{"formula": "boron incorporated interstitially at the coincidence phase boundary between (110)-oriented tetragonal WSi2 and Si-terminated, (111)-oriented cubic (3C) SiC", "case": "one solute atom per 0.71 nm², matched at 4:9 surface cells, rotated by 0.2°, SiC strained by -1.7% and -2.5%", "xc": "RPBE", "remark": "the same calculation in r2SCAN missed its lab check; an idealized interface, with no sites tried inside the SiC; includes a transfer of charge that parted faces wouldn't have", "ΔW_sep per solute atom (Rice-Wang), solute on the SiC fracture surface, negative for embrittlement [eV]": -1.40}
{"formula": "interstitial O at the coincidence interface of C54 TiSi2(001) with Ta-terminated WC-type TaN(0001)", "case": "one solute atom per 1.38 nm², matched at 7:19 surface cells, rotated by 4.2°, TaN strained by -1.2% and -1.8%, with a the shortest axis and c the longest", "xc": "r²SCAN", "remark": "this method missed its lab check; an idealized interface, with no sites tried inside the TaN; the host has moments that may be an artifact; the conductor would break within itself first", "ΔW_sep per solute atom (Rice-Wang), solute on the TaN fracture surface, negative for embrittlement [eV]": -2.12, "change in interfacial work of separation ΔW_sep per area, solute on the TaN side after fracture [J m-2]": -0.25}
{"formula": "Co at the (11-23)[1-100] symmetric tilt grain boundary in hcp Ru", "case": "one solute atom per 0.83 nm²", "xc": "RPBE", "remark": "only its sign in r2SCAN was checked against measurements", "solute-induced change in the work of separation per solute atom in the Rice-Wang model, solute staying where cleavage leaves it (negative = embrittling) [eV]": -0.22}
{"formula": "hydrogen interstitial at the coincident-site interface joining NiAl(110) to the Ta-terminated WC-type TaN(0001) face", "case": "one solute atom per 1.51 nm², matched at 13:20 surface cells, rotated by 16.1°, TaN strained by 1.5% and -0.6%", "xc": "GGA-PBEsol", "remark": "the same calculation in r2SCAN missed its lab check; an idealized interface, with no sites tried inside the TaN; the conductor would break within itself first", "ΔW_sep per solute atom (Rice-Wang), solute on the TaN fracture surface, negative for embrittlement [eV]": -1.21}